r2SCAN meta-GGA gives YSc4AlGaN7 (Cm) (remark: doubtful: this method may have relaxed the cell to another structure than the given one) an energy of mixing from YSc4Al2N7 and YSc4Ga2N7 in the Cm structure of -3.020 meV/atom.